Relaxed structures from a DFT study of an Al vacancy near the interface of Al2O3 on Al0.25Ga0.75N(0001)

They can include metastable forms and reference structures, such as a clean host or a free molecule. Learned potentials proposed many of the starting structures, and made any amorphous part.

A periodic cell (Al70Ga56H4N75O79, charge +2, net moment 1 μB), relaxed in r2SCAN:
284
Lattice="11.4785 0 0 -0.4415 11.47 0 -0.3357 -0.4538 23.5157" pbc="T T T"
N 3.503 0.893 0.016
N 2.538 4.004 0.109
N 10.941 4.789 0.094
N 7.843 5.494 0.07
N 0.8 10.094 0.055
N 0.361 1.683 0.178
N 8.727 2.396 0.169
N 4.711 6.289 0.199
N 6.928 8.58 0.179
N 3.952 9.332 0.244
N 6.547 0.146 0.313
N 1.733 7.077 0.256
N 10.039 7.845 0.312
N 9.114 10.922 0.326
N 5.615 3.168 0.448
Ga 2.178 2.184 0.707
Ga 10.49 3.003 0.744
Ga 2.56 10.616 0.731
Al 5.173 1.364 0.784
Ga 7.447 3.746 0.765
Ga 4.271 4.519 0.816
Ga 1.206 5.255 0.786
Ga 9.579 6.008 0.8
Ga 6.543 6.762 0.785
Al 3.479 7.576 0.824
Ga 0.351 8.347 0.83
Al 5.68 9.819 0.847
Ga 10.953 11.343 0.791
Al 8.289 0.712 0.891
Ga 8.671 9.09 0.895
N 5.182 1.368 2.696
N 2.146 2.173 2.676
N 10.519 2.966 2.701
N 7.417 3.728 2.736
N 1.235 5.3 2.744
N 6.521 6.794 2.74
N 3.394 7.549 2.712
N 5.673 9.888 2.732
N 2.556 10.667 2.729
N 10.95 11.375 2.736
N 8.243 0.679 2.769
N 4.307 4.489 2.76
N 9.613 6.013 2.757
N 0.397 8.3 2.773
N 8.731 9.088 2.813
Al 3.437 0.94 3.286
Ga 0.364 1.696 3.349
Ga 5.644 3.187 3.33
Ga 2.529 3.972 3.348
Ga 3.876 9.358 3.29
Al 6.517 0.165 3.354
Ga 8.751 2.463 3.374
Ga 10.946 4.745 3.376
Ga 7.84 5.515 3.377
Ga 4.753 6.291 3.362
Al 1.68 7.039 3.361
Ga 10.074 7.803 3.376
Ga 6.961 8.575 3.404
Ga 0.811 10.111 3.351
Ga 9.17 10.886 3.39
N 3.459 1.165 5.173
N 4.047 9.182 5.207
N 6.527 0.17 5.252
N 0.304 1.725 5.313
N 8.786 2.471 5.326
N 5.655 3.211 5.284
N 2.536 3.978 5.299
N 10.924 4.701 5.338
N 7.812 5.543 5.322
N 4.8 6.295 5.315
N 1.662 7.021 5.267
N 10.033 7.821 5.329
N 0.572 10.053 5.267
N 9.163 10.838 5.346
N 7.012 8.551 5.355
Ga 8.289 0.683 5.943
Ga 5.22 1.427 5.935
Ga 7.425 3.734 5.929
Ga 4.319 4.488 5.899
Ga 9.603 6.014 5.932
Al 6.534 6.802 5.921
Ga 3.408 7.518 5.946
Al 8.751 9.079 5.939
Ga 5.694 9.873 5.947
Ga 11.352 -0.042 5.997
Ga 2.05 2.215 5.986
Al 10.498 2.963 5.961
Ga 1.208 5.247 5.963
Ga 0.34 8.266 5.968
N 4.27 4.484 7.834
N 6.535 6.803 7.802
N 8.76 9.093 7.831
N -0.069 -0.048 7.934
N 8.281 0.701 7.894
N 5.165 1.437 7.865
N 2.049 2.23 7.938
N 10.501 2.9 7.867
N 7.442 3.694 7.876
N 1.25 5.224 7.93
N 9.619 6.005 7.869
N 3.43 7.603 7.874
N 0.345 8.3 7.897
N 5.596 9.868 7.872
N 2.557 10.59 8.117
Ga 4.768 6.282 8.425
Ga 6.505 0.186 8.529
Ga 3.403 0.965 8.536
Al 8.751 2.444 8.477
Ga 5.636 3.234 8.451
Al 2.572 3.975 8.495
Ga 10.906 4.715 8.522
Ga 7.842 5.518 8.479
Ga 1.677 7.045 8.535
Ga 10.05 7.78 8.525
Ga 6.978 8.604 8.458
Al 3.902 9.323 8.494
Ga 9.181 10.879 8.523
Al 0.323 1.688 8.573
Ga 0.744 10.073 8.57
N 4.767 6.276 10.335
N 8.781 2.461 10.356
N 5.609 3.266 10.379
N 2.655 3.978 10.397
N 7.814 5.535 10.421
N 6.941 8.692 10.384
N 3.862 9.4 10.381
N 6.463 0.2 10.478
N 3.37 0.896 10.498
N 0.303 1.678 10.509
N 10.879 4.695 10.486
N 1.691 7.027 10.494
N 10.061 7.757 10.463
N 0.832 10.04 10.524
N 9.21 10.88 10.46
Ga 7.412 3.714 10.921
Ga 1.236 5.197 10.904
Ga 5.133 1.512 11.044
Al 4.388 4.559 10.989
Ga 6.502 6.857 10.972
Ga 3.492 7.583 10.995
Ga 8.747 9.103 11.02
Al 5.604 9.903 11.008
Ga 8.281 0.683 11.084
Ga 2.081 2.232 11.084
Al 10.46 2.93 11.057
Al 2.549 10.593 11.11
Ga -0.073 -0.181 11.212
Ga 9.541 6.008 11.181
Ga 0.333 8.249 11.168
H 8.31 0.684 12.616
O 7.352 3.367 12.75
O 4.769 4.775 12.735
O 1.182 4.995 12.731
O 6.589 7.338 12.733
O 5.327 9.899 12.738
O 3.864 7.464 12.791
O 9.061 8.954 12.836
O 4.742 2.027 12.85
O 10.418 2.98 12.877
O 2.579 10.769 12.898
O 1.869 2.426 12.996
O 9.013 6.114 13.004
O -0.257 10.724 13.005
O 0.238 7.877 13.056
Al 5.703 3.398 13.611
Al 8.144 7.64 13.566
Al 8.776 2.851 13.745
Al 0.52 3.573 13.677
Al 5.31 8.287 13.705
Al 3.994 6.013 13.813
Al 0.853 6.381 13.79
Al 4.152 10.735 13.832
Al 3.324 2.172 13.98
Al 10.565 9.176 13.969
Al 1.139 11.148 14.186
O 8.699 1.287 14.627
O -0.347 5.358 14.603
O 2.411 6.172 14.672
O 5.565 0.391 14.804
O 4.135 3.579 14.801
Al 9.356 5.715 14.778
O 6.959 8.566 14.76
O 5.101 6.768 14.928
O 4.225 9.304 14.866
O 3.117 0.67 14.965
O 9.049 3.958 15.047
O 9.63 7.609 14.989
O 0.439 0.797 15.072
O 6.689 2.919 15.076
O 0.752 9.649 15.132
O 9.472 10.188 15.132
Al 10.164 0.438 15.266
Al 7.053 1.096 15.429
O 0.858 3.355 15.411
O 7.554 5.878 15.472
Al 7.992 9.549 15.852
Al 6.513 7.232 16.005
Al 7.524 4.161 16.133
Al 4.53 0.743 16.319
Al -0.117 4.746 16.337
Al 2.349 6.359 16.434
O 7.271 11.025 16.419
Al 0.526 1.933 16.538
Al 4.349 3.884 16.536
Al 4.024 9.034 16.554
O 10.297 1.276 16.797
O 9.748 5.7 16.826
O 2.51 8.107 16.764
Al 0.989 9.13 16.785
O 0.74 6.135 16.91
Al 9.656 7.485 16.899
O 6.14 1.354 17.031
O 3.793 2.272 17.026
O 7.991 8.166 16.982
O 5.934 4.506 17.116
O 5.314 7.965 17.219
O 3.265 5.109 17.291
O 10.81 8.79 17.318
O 3.941 10.673 17.295
O -0.218 3.412 17.557
O 8.467 3.719 17.658
Al 7.153 0.306 17.929
O 1.516 1.317 17.98
Al 9.591 2.397 17.955
O 1.573 9.829 18.379
Al 3.107 2.185 18.626
Al 9.073 5.266 18.55
O 8.454 1.141 18.678
Al 5.902 4.638 18.895
O 9.722 7.124 18.879
Al 5.066 7.612 18.936
Al 10.258 9.207 18.989
Al 1.499 -0.088 19.129
O 5.887 10.733 19.094
O 2.097 3.576 19.199
Al 2.928 5.22 19.214
O 8.664 10.041 19.209
Al 4.07 10.591 19.2
O -0.647 10.928 19.217
O 4.81 3.249 19.322
Al 0.258 3.371 19.341
O 4.657 5.942 19.281
O 3.742 8.748 19.277
O 1.688 6.562 19.366
O 3.399 0.583 19.477
O 10.552 2.061 19.484
O 10.62 4.837 19.52
Al 1.946 8.368 19.523
Al 9.821 0.401 19.569
O 7.497 5.138 19.558
Al -0.18 6.579 19.694
Al 7.09 9.624 19.724
O 6.494 8.023 19.805
O 0.121 8.438 19.958
O 1.6 -0.316 21.032
Al 5.195 2.891 21.01
O 3.053 5.033 21.139
O 0.556 3.524 21.218
O 3.988 10.546 21.182
O 9.239 0.537 21.294
O 2.047 8.6 21.345
O 6.602 1.984 21.367
Al 3.22 0.402 21.538
O 3.533 2.259 21.478
O 8.891 3.747 21.46
O 5.755 4.611 21.45
Al 7.559 5.032 21.504
O 10.815 6.287 21.459
O 7.214 9.678 21.5
O 8.002 6.822 21.6
O 4.82 7.545 21.598
O 10.005 9.2 21.611
Al 0.471 9.526 21.615
Al 2.256 3.566 21.741
Al 10.573 4.457 21.681
Al 6.62 7.987 21.743
Al 8.284 2.033 21.793
Al 4.462 5.8 21.845
Al 3.675 8.927 21.881
Al 9.616 7.455 21.997
Al 8.729 10.395 22.022
H 0.015 1.211 22.672
H 6.231 -0.312 22.803
H 1.354 6.646 22.751

A periodic cell (Al70Ga56H4N75O79, charge +1), relaxed in r2SCAN:
284
Lattice="11.4785 0 0 -0.4415 11.47 0 -0.3357 -0.4538 23.5157" pbc="T T T"
N 3.495 0.89 0.01
N 5.582 3.185 0.035
N 8.724 2.404 0.148
N 2.532 4.006 0.114
N 10.948 4.799 0.11
N 7.845 5.501 0.07
N 0.807 10.094 0.062
N 0.353 1.685 0.186
N 4.715 6.293 0.2
N 6.927 8.595 0.185
N 6.546 0.168 0.298
N 1.734 7.083 0.27
N 10.044 7.848 0.331
N 3.951 9.333 0.251
N 9.12 10.925 0.332
Al 5.186 1.462 0.703
Ga 2.179 2.184 0.697
Ga 10.476 3.011 0.74
Ga 7.351 3.725 0.679
Ga 2.569 10.627 0.745
Ga 4.323 4.467 0.756
Ga 1.22 5.256 0.794
Ga 9.573 6.004 0.805
Ga 6.54 6.768 0.776
Al 3.485 7.574 0.83
Ga 0.36 8.357 0.846
Al 5.672 9.845 0.843
Ga 10.963 11.342 0.799
Al 8.289 0.725 0.873
Ga 8.671 9.097 0.897
N 5.189 1.399 2.643
N 2.144 2.175 2.672
N 10.516 2.972 2.701
N 7.4 3.732 2.685
N 4.313 4.49 2.723
N 6.52 6.804 2.737
N 3.392 7.553 2.719
N 5.672 9.902 2.73
N 2.563 10.67 2.726
N 8.249 0.688 2.757
N 1.236 5.302 2.754
N 9.612 6.018 2.765
N 0.399 8.309 2.793
N 8.73 9.096 2.819
N 10.959 11.375 2.75
Al 6.509 0.191 3.324
Al 3.459 0.952 3.301
Ga 0.368 1.702 3.348
Ga 8.736 2.48 3.348
Ga 5.639 3.194 3.306
Ga 2.545 3.97 3.33
Ga 4.748 6.285 3.341
Ga 3.878 9.363 3.33
Ga 10.948 4.747 3.375
Ga 7.83 5.507 3.351
Al 1.682 7.04 3.368
Ga 10.074 7.812 3.378
Ga 6.952 8.586 3.398
Ga 0.834 10.122 3.41
Ga 9.172 10.896 3.389
N 6.524 0.189 5.234
N 3.464 1.141 5.161
N 4.011 9.222 5.223
N 0.303 1.725 5.314
N 8.781 2.483 5.312
N 5.657 3.235 5.272
N 2.533 3.981 5.289
N 10.92 4.702 5.34
N 7.806 5.55 5.309
N 4.791 6.3 5.305
N 1.653 7.021 5.276
N 10.019 7.823 5.334
N 0.618 10.06 5.309
N 9.156 10.849 5.346
N 7.007 8.563 5.352
Ga 8.278 0.698 5.931
Ga 5.174 1.427 5.908
Ga 7.42 3.739 5.921
Ga 4.306 4.492 5.89
Ga 9.597 6.014 5.927
Al 6.525 6.812 5.911
Ga 3.402 7.569 5.931
Al 8.743 9.094 5.939
Ga 5.646 9.887 5.923
Ga 11.379 -0.059 5.986
Ga 2.079 2.175 5.957
Al 10.497 2.96 5.952
Ga 1.203 5.248 5.96
Ga 0.343 8.303 5.964
N 4.261 4.487 7.829
N 6.526 6.806 7.797
N 8.751 9.097 7.833
N -0.084 -0.046 7.936
N 8.271 0.709 7.887
N 5.152 1.443 7.851
N 2.042 2.23 7.926
N 10.49 2.902 7.863
N 7.434 3.698 7.873
N 1.241 5.223 7.931
N 9.608 6.004 7.866
N 3.422 7.604 7.871
N 0.329 8.298 7.904
N 5.585 9.875 7.862
N 2.528 10.587 8.104
Ga 5.624 3.234 8.443
Ga 4.756 6.286 8.418
Ga 6.961 8.613 8.446
Ga 6.491 0.193 8.51
Ga 3.387 0.943 8.505
Al 8.742 2.448 8.473
Al 2.565 3.97 8.486
Ga 10.897 4.715 8.517
Ga 7.83 5.52 8.475
Ga 1.671 7.045 8.525
Ga 10.038 7.78 8.523
Al 3.874 9.342 8.466
Ga 0.747 10.081 8.55
Ga 9.17 10.885 8.513
Al 0.318 1.692 8.558
N 4.761 6.275 10.335
N 8.771 2.463 10.356
N 5.599 3.27 10.376
N 2.648 3.98 10.393
N 7.804 5.534 10.422
N 6.933 8.695 10.378
N 3.858 9.402 10.376
N 6.452 0.206 10.467
N 3.361 0.901 10.49
N 0.295 1.682 10.503
N 10.869 4.694 10.485
N 1.684 7.027 10.491
N 10.049 7.752 10.464
N 0.82 10.038 10.529
N 9.199 10.882 10.457
Ga 7.4 3.714 10.925
Ga 1.228 5.196 10.901
Ga 5.122 1.517 11.039
Al 4.379 4.559 10.993
Ga 6.496 6.861 10.968
Ga 3.486 7.585 10.987
Ga 8.739 9.103 11.016
Al 5.599 9.909 10.999
Ga 8.267 0.686 11.077
Ga 2.074 2.235 11.082
Al 10.449 2.931 11.059
Al 2.546 10.599 11.1
Ga -0.085 -0.172 11.2
Ga 9.53 6.003 11.188
Ga 0.323 8.241 11.166
H 8.295 0.671 12.611
O 4.746 4.764 12.749
O 1.17 4.99 12.726
O 6.595 7.343 12.729
O 5.329 9.906 12.733
O 7.335 3.361 12.754
O 3.871 7.474 12.784
O 9.067 8.952 12.832
O 4.73 2.024 12.852
O 10.403 2.976 12.879
O 2.586 10.781 12.898
O 1.865 2.425 12.994
O 9.001 6.1 13.015
O -0.246 10.719 12.988
O 0.233 7.866 13.057
Al 5.691 3.388 13.633
Al 8.153 7.638 13.567
Al 0.507 3.571 13.682
Al 5.319 8.291 13.706
Al 8.757 2.85 13.76
Al 3.992 6.026 13.81
Al 0.843 6.369 13.796
Al 4.159 10.74 13.838
Al 3.313 2.171 13.994
Al 10.57 9.172 13.971
Al 1.145 11.151 14.189
O 8.691 1.275 14.621
O -0.359 5.334 14.596
O 2.411 6.166 14.661
O 5.551 0.401 14.818
O 4.145 3.547 14.84
Al 9.34 5.697 14.805
O 6.967 8.56 14.76
O 5.105 6.772 14.922
O 4.24 9.306 14.868
O 3.105 0.68 14.988
O 9.616 7.598 14.988
O 0.44 0.797 15.057
O 6.691 2.912 15.088
O 9.031 3.947 15.064
O 0.749 9.643 15.119
O 9.476 10.191 15.123
Al 10.167 0.444 15.265
Al 7.049 1.085 15.442
O 0.874 3.35 15.409
O 7.53 5.852 15.52
Al 8.002 9.546 15.852
Al 6.514 7.231 16.017
Al 7.501 4.139 16.186
Al -0.108 4.741 16.338
Al 4.52 0.756 16.359
Al 2.36 6.357 16.43
O 7.272 11.015 16.419
Al 0.558 1.928 16.557
Al 4.351 3.87 16.585
Al 4.034 9.034 16.561
O 2.52 8.105 16.739
O 10.313 1.285 16.784
O 9.752 5.691 16.817
Al 0.995 9.116 16.775
O 0.738 6.154 16.871
Al 9.657 7.474 16.913
O 6.153 1.346 17.043
O 7.993 8.166 16.982
O 3.816 2.272 17.123
O 5.931 4.432 17.224
O 5.316 7.95 17.224
O 3.268 5.118 17.296
O 10.811 8.785 17.299
O 3.957 10.665 17.301
O -0.203 3.413 17.555
O 8.488 3.706 17.673
Al 7.163 0.298 17.942
O 1.519 1.327 17.992
Al 9.611 2.389 17.957
O 1.573 9.812 18.363
Al 9.08 5.251 18.559
O 8.488 1.114 18.66
Al 3.263 2.236 18.803
O 9.729 7.119 18.863
Al 5.071 7.585 18.946
Al 5.891 4.551 19.046
Al 10.279 9.214 18.973
Al 1.523 -0.081 19.101
O 5.902 10.71 19.095
O 2.106 3.593 19.217
Al 2.925 5.225 19.243
O 8.683 10.023 19.211
Al 4.087 10.574 19.216
O -0.63 10.927 19.181
Al 0.278 3.365 19.339
O 4.65 5.923 19.309
O 3.746 8.734 19.269
O 1.686 6.566 19.355
O 3.401 0.532 19.474
O 10.559 2.064 19.485
O 4.789 3.194 19.521
O 10.642 4.844 19.505
Al 1.948 8.369 19.523
Al 9.848 0.394 19.566
O 7.526 5.131 19.572
Al -0.179 6.579 19.694
Al 7.109 9.606 19.724
O 6.5 8.011 19.807
O 0.12 8.435 19.953
O 1.583 -0.342 21.02
O 6.707 1.986 21.218
O 0.543 3.524 21.222
O 3.039 5.045 21.173
O 3.987 10.534 21.192
O 9.294 0.528 21.294
O 2.048 8.587 21.346
O 3.407 2.208 21.43
Al 5.223 2.853 21.399
O 5.792 4.676 21.421
Al 3.184 0.38 21.537
O 8.926 3.768 21.47
Al 7.588 5.049 21.502
O 10.822 6.293 21.461
O 7.234 9.677 21.498
O 8.021 6.842 21.607
O 4.824 7.56 21.6
O 10.022 9.198 21.626
Al 0.473 9.518 21.62
Al 2.237 3.559 21.743
Al 10.587 4.468 21.7
Al 6.626 7.992 21.749
Al 8.329 2.037 21.762
Al 4.468 5.813 21.843
Al 3.671 8.924 21.895
Al 9.63 7.461 22.015
Al 8.747 10.395 22.025
H 0.004 1.204 22.679
H 6.247 -0.304 22.788
H 1.356 6.651 22.765

A periodic cell (Al70Ga56H4N75O79, charge -1, net moment 2 μB), relaxed in r2SCAN:
284
Lattice="11.4785 0 0 -0.4415 11.47 0 -0.3357 -0.4538 23.5157" pbc="T T T"
N 3.492 0.893 0.001
N 5.577 3.188 0.02
N 8.721 2.404 0.147
N 2.529 4.01 0.112
N 10.949 4.802 0.116
N 7.844 5.502 0.064
N 0.801 10.097 0.054
N 0.348 1.69 0.176
N 4.713 6.294 0.2
N 6.924 8.597 0.18
N 3.951 9.334 0.249
N 6.542 0.169 0.293
N 1.734 7.086 0.267
N 10.041 7.85 0.324
N 9.113 10.926 0.326
Al 5.18 1.464 0.716
Ga 2.174 2.187 0.711
Ga 7.347 3.726 0.693
Ga 10.474 3.011 0.754
Ga 4.32 4.466 0.772
Ga 1.222 5.26 0.811
Ga 9.57 6.007 0.817
Ga 6.538 6.769 0.787
Al 3.485 7.575 0.841
Ga 2.567 10.634 0.753
Ga 10.956 11.349 0.803
Al 8.283 0.725 0.882
Ga 0.357 8.358 0.852
Ga 8.668 9.098 0.906
Al 5.671 9.846 0.852
N 5.187 1.401 2.636
N 2.136 2.181 2.662
N 10.511 2.978 2.703
N 7.394 3.735 2.684
N 4.312 4.491 2.725
N 6.517 6.808 2.739
N 3.391 7.56 2.72
N 5.668 9.904 2.73
N 2.558 10.683 2.71
N 10.951 11.381 2.739
N 8.243 0.69 2.757
N 1.236 5.311 2.758
N 9.609 6.023 2.766
N 0.398 8.315 2.786
N 8.726 9.099 2.82
Al 6.498 0.195 3.338
Al 3.448 0.964 3.347
Ga 5.633 3.188 3.335
Ga 3.863 9.383 3.319
Ga 0.37 1.706 3.355
Ga 8.731 2.483 3.358
Ga 2.543 3.969 3.356
Ga 10.948 4.753 3.384
Ga 7.827 5.509 3.365
Ga 4.743 6.286 3.359
Al 1.681 7.051 3.378
Ga 10.075 7.817 3.391
Ga 6.948 8.592 3.414
Ga 0.834 10.136 3.386
Ga 9.169 10.902 3.401
N 6.524 0.189 5.237
N 3.45 1.104 5.154
N 4.027 9.201 5.216
N 0.308 1.738 5.311
N 8.786 2.486 5.316
N 5.672 3.23 5.285
N 2.525 4.008 5.302
N 10.92 4.714 5.344
N 7.811 5.554 5.316
N 4.795 6.301 5.315
N 1.655 7.039 5.278
N 10.029 7.831 5.341
N 0.59 10.064 5.281
N 7.005 8.565 5.363
N 9.162 10.853 5.352
Ga 8.273 0.695 5.929
Ga 5.13 1.417 5.89
Ga 2.126 2.164 5.93
Ga 7.416 3.741 5.922
Ga 4.315 4.484 5.885
Ga 9.598 6.026 5.927
Al 6.525 6.812 5.913
Ga 3.408 7.548 5.947
Al 8.744 9.094 5.938
Ga 5.656 9.898 5.939
Ga 11.38 -0.037 5.991
Al 10.507 2.965 5.951
Ga 1.216 5.256 5.958
Ga 0.347 8.299 5.974
N 4.269 4.488 7.834
N 6.531 6.806 7.803
N 8.753 9.098 7.836
N -0.073 -0.046 7.937
N 8.278 0.707 7.892
N 5.158 1.441 7.853
N 2.05 2.229 7.924
N 10.495 2.905 7.865
N 7.439 3.699 7.88
N 1.247 5.226 7.939
N 9.612 6.009 7.872
N 3.43 7.604 7.885
N 0.337 8.301 7.909
N 5.587 9.872 7.876
N 2.547 10.573 8.012
Ga 5.622 3.221 8.434
Ga 4.757 6.286 8.418
Ga 6.96 8.616 8.445
Ga 6.488 0.194 8.504
Ga 3.379 0.886 8.462
Al 0.336 1.69 8.544
Al 8.747 2.447 8.467
Al 2.57 3.958 8.475
Ga 10.905 4.718 8.509
Ga 7.835 5.52 8.472
Ga 1.676 7.051 8.526
Ga 10.051 7.789 8.518
Al 3.841 9.376 8.472
Ga 0.813 10.095 8.535
Ga 9.187 10.888 8.507
N 4.769 6.27 10.341
N 8.777 2.463 10.355
N 5.605 3.266 10.38
N 2.652 3.979 10.394
N 7.811 5.531 10.424
N 6.942 8.689 10.384
N 3.872 9.39 10.395
N 6.459 0.199 10.473
N 3.368 0.896 10.488
N 0.301 1.681 10.502
N 10.874 4.693 10.487
N 1.691 7.024 10.502
N 10.056 7.752 10.467
N 0.826 10.034 10.532
N 9.206 10.883 10.459
Ga 7.403 3.709 10.916
Ga 1.235 5.194 10.893
Ga 5.115 1.508 11.021
Al 10.459 2.925 11.047
Al 4.383 4.555 10.984
Ga 6.502 6.859 10.961
Ga 3.498 7.59 10.984
Ga 8.747 9.104 11.004
Al 5.598 9.899 10.996
Ga 8.272 0.682 11.069
Ga 2.09 2.221 11.056
Al 2.551 10.595 11.083
Ga -0.065 -0.187 11.19
Ga 9.538 6.003 11.176
Ga 0.336 8.256 11.154
H 8.306 0.703 12.604
O 1.159 4.985 12.729
O 6.598 7.328 12.735
O 5.355 9.894 12.743
O 7.345 3.372 12.758
O 4.743 4.758 12.75
O 3.873 7.463 12.792
O 9.064 8.96 12.833
O 4.747 2.022 12.859
O 10.412 2.97 12.879
O 2.594 10.785 12.906
O 1.877 2.42 12.993
O 9.005 6.104 13.016
O -0.259 10.736 13.01
O 0.228 7.876 13.065
Al 5.698 3.388 13.623
Al 8.156 7.641 13.558
Al 8.768 2.847 13.749
Al 0.527 3.547 13.666
Al 5.32 8.277 13.698
Al 3.987 6.016 13.811
Al 0.834 6.37 13.786
Al 4.173 10.723 13.823
Al 10.573 9.195 13.948
Al 3.328 2.167 13.983
Al 1.147 11.16 14.181
O 8.691 1.279 14.632
O -0.366 5.364 14.613
O 2.401 6.164 14.663
O 5.545 0.388 14.82
O 4.142 3.549 14.845
Al 9.333 5.701 14.799
O 6.963 8.551 14.763
O 5.1 6.758 14.93
O 4.239 9.296 14.867
O 3.097 0.701 15.005
O 9.592 7.599 14.997
O 0.444 0.807 15.061
O 6.682 2.909 15.092
O 9.03 3.947 15.06
O 0.76 9.659 15.129
O 9.478 10.189 15.13
Al 10.174 0.443 15.257
Al 7.043 1.082 15.436
O 0.86 3.357 15.404
O 7.524 5.843 15.532
Al 8.002 9.538 15.848
Al 6.508 7.226 16.015
Al 7.499 4.131 16.186
Al -0.116 4.74 16.334
Al 4.507 0.755 16.353
Al 2.352 6.35 16.43
O 7.264 11.005 16.413
Al 0.557 1.928 16.553
Al 4.353 3.867 16.587
Al 4.028 9.028 16.557
O 2.512 8.1 16.741
O 10.313 1.275 16.784
O 9.745 5.693 16.828
Al 0.993 9.123 16.776
O 0.741 6.132 16.903
Al 9.647 7.475 16.91
O 6.148 1.338 17.04
O 7.985 8.168 16.991
O 3.817 2.273 17.137
O 5.932 4.422 17.235
O 5.311 7.948 17.224
O 3.272 5.119 17.295
O 10.812 8.779 17.301
O 3.95 10.661 17.297
O -0.21 3.407 17.55
O 8.488 3.699 17.671
Al 7.161 0.29 17.934
O 1.508 1.323 17.992
Al 9.612 2.383 17.951
O 1.572 9.813 18.365
Al 9.078 5.248 18.558
O 8.485 1.108 18.652
Al 3.277 2.242 18.821
O 9.726 7.129 18.869
Al 5.067 7.583 18.945
Al 10.273 9.202 18.978
Al 1.518 -0.08 19.101
Al 5.891 4.549 19.058
O 5.899 10.706 19.09
O 2.103 3.595 19.206
Al 2.926 5.223 19.243
O 8.677 10.022 19.198
Al 4.082 10.572 19.214
O -0.635 10.92 19.182
Al 0.275 3.367 19.335
O 4.649 5.921 19.302
O 3.743 8.732 19.26
O 1.69 6.566 19.364
O 3.401 0.53 19.467
O 10.557 2.061 19.483
O 4.789 3.195 19.53
O 10.644 4.848 19.488
Al 1.947 8.37 19.526
Al 9.844 0.39 19.562
O 7.53 5.129 19.573
Al -0.18 6.576 19.69
Al 7.106 9.601 19.718
O 6.498 8.008 19.802
O 0.123 8.431 19.952
O 1.581 -0.34 21.014
O 6.712 1.998 21.207
O 0.542 3.532 21.215
O 3.043 5.042 21.169
O 3.982 10.532 21.184
O 9.286 0.525 21.287
O 2.049 8.593 21.344
O 3.396 2.208 21.416
Al 5.225 2.855 21.428
O 5.792 4.683 21.412
Al 3.18 0.381 21.548
O 8.932 3.769 21.468
Al 7.589 5.049 21.518
O 10.816 6.289 21.455
O 7.23 9.676 21.489
O 8.018 6.845 21.599
O 4.82 7.56 21.59
O 10.014 9.198 21.609
Al 0.472 9.521 21.627
Al 10.589 4.467 21.722
Al 8.328 2.039 21.77
Al 2.234 3.561 21.753
Al 6.623 7.992 21.756
Al 4.466 5.814 21.853
Al 3.67 8.925 21.904
Al 9.627 7.461 22.015
Al 8.74 10.395 22.027
H -0.005 1.213 22.671
H 6.243 -0.305 22.784
H 1.359 6.649 22.762
